First-principles data

compound; symmetry; theory; formation energy per atom [eV per atom]
RuSn₇Zr₂₄O₆₄; P-43m; r²SCAN; -3.20